crystal; space group; system; measured; functional; result
rhombohedral AsInTeZn; No. 160; -; -; LDA; calculated lowest direct bandgap 0.145 eV
orthorhombic LaO4Ta; No. 36; -; -; HSE; calculated lowest direct bandgap 5.187 eV
(0 1 0)-oriented monoclinic Cu2GeHgSSe3 surface; No. 8; 12.1 Å film; -; GGA-PBEsol; calculated lowest direct bandgap 0.408 eV
(1 1 0)-oriented monoclinic Ca2O8Ti3 surface; No. 12; 15.7 Å film; -; HISS; calculated lowest direct bandgap 5.269 eV
CaZnAsH; R-3m; -; -; HISS; "calculated lowest direct bandgap 2.926 eV; m_h* (harmonic average over directions) 0.236 m_e"
monoclinic GaNbO4; No. 13; -; -; GW (G0W0 from PBEsol); calculated lowest direct bandgap 4.907 eV
tetragonal La2O5Re; No. 87; -; -; r²SCAN; calculated lowest direct bandgap 1.286 eV
(0 1 0)-oriented monoclinic Al2O7Si2 surface; No. 14; 9.3 Å film; -; PBEsol+D3(BJ); calculated lowest direct bandgap 4.118 eV
(11-20)-oriented rhombohedral Hf2NiPtSi2 surface; No. 160; 4.2 Å film; -; HSE12s; calculated lowest direct bandgap 0.388 eV
monoclinic Pt3S5Se5Ti2; No. 8; 2D sheet, 2 layers; -; HISS; calculated lowest direct bandgap 1.119 eV
(0 1 0)-oriented monoclinic AgHgRbSe2 surface; No. 12; 8.8 Å film; -; GGA-PBEsol; calculated lowest direct bandgap 1.158 eV
(0 1 0)-oriented monoclinic Cd3O2S surface; No. 9; 11.3 Å film; -; GGA-PBEsol; calculated lowest direct bandgap 0.669 eV
monoclinic H2LiN; No. 15; 2D sheet, 2 layers; -; HSE06+D3; "calculated lowest direct bandgap 4.090 eV; m_h* (harmonic average over directions) 1.001 m_e"
AgRbS3; -; slab cut parallel to the (001) plane, about 10 Å thick (on the ordered crystal's own axes), with O for the outermost S; -; sX-LDA; calculated lowest direct bandgap 2.012 eV
(11-20)-oriented trigonal BeHSbSr surface; No. 156; 8.4 Å film; -; HISS+SOC; calculated lowest direct bandgap 2.205 eV
(11-20)-oriented trigonal AsCaMg2Sb surface; No. 156; 9.0 Å film; -; LDA; calculated lowest direct bandgap 1.103 eV
Cd5S4Se; I-4; (100) surface, 13.9 Å film; -; LDA; calculated lowest direct bandgap 0.699 eV
(1 0 0)-oriented tetragonal ordered CdSn0.5Ge0.5As2 surface; No. 121; 5.9 Å film; -; HSE; calculated lowest direct bandgap 0.898 eV
In2S3; Fddd; (010) surface, 5.4 Å film; bulk In2S3 (β, tetragonal, spinel type, I41/amd): smallest direct gap 2.03 eV; GGA-PBEsol; calculated lowest direct bandgap 2.152 eV
(1 0 0)-oriented orthorhombic ordered Hg0.2Zn0.8S0.2Te0.8 surface; No. 44; 4.3 Å film; -; HSE; calculated lowest direct bandgap 2.958 eV
ZnTe; R-3m; sheet, 3 layers; bulk ZnTe (zinc blende, F-43m): band gap 2.25 eV; HSE06+D3; "calculated lowest direct bandgap 1.798 eV; m_h* (harmonic average over directions) 0.304 m_e"
(0 0 1)-oriented barite-type ClO4Tl surface; -; 3.7 Å film; -; HSE; calculated lowest direct bandgap 5.924 eV
CdHgS2; Pna21; (100) surface, 7.2 Å film; -; HSE; calculated lowest direct bandgap 2.012 eV
(0 1 0)-oriented monoclinic ordered In0.2Al0.8P0.4As0.6 surface; No. 8; 8.0 Å film; -; GGA-PBEsol; calculated lowest direct bandgap 1.409 eV
HfGeO4; P21212; -; -; HSE; calculated lowest direct bandgap 5.046 eV
(0 1 0)-oriented monoclinic AgHg2InS4 surface; No. 8; 8.2 Å film; -; r²SCAN; calculated lowest direct bandgap 1.524 eV
(11-20)-oriented rhombohedral AsIRa2 surface; No. 166; 9.8 Å film; -; GGA-PBEsol; calculated lowest direct bandgap 0.851 eV
rhombohedral Cl6Li2RbY; No. 148; -; -; HSE; "calculated lowest direct bandgap 6.856 eV; m_h* (harmonic average over directions) 1.601 m_e"
rhombohedral Br6Li2RbSb; No. 148; -; -; r²SCAN; calculated lowest direct bandgap 3.316 eV
H3CdSI3; P1; sheet, 4 layers; -; HSE06+D3; calculated lowest direct bandgap 2.051 eV
(1 0 0)-oriented tetragonal AlB2N2P surface; No. 119; 8.9 Å film; -; TASK; calculated lowest direct bandgap 1.666 eV
(0 1 0)-oriented orthorhombic BaBrHO surface; No. 62; 8.6 Å film; -; HSEsol+SOC; calculated lowest direct bandgap 5.289 eV